{"formula": "Fe7Ni2(10-16) surface", "sg": "P-3m1, No. 164", "xc": "DFT (r2SCAN)", "workfunction [eV]": 4.20}
{"formula": "CoCuZr(211) surface", "sg": "Imma, No. 74", "xc": "DFT (r2SCAN)", "workfunction [eV]": 3.98}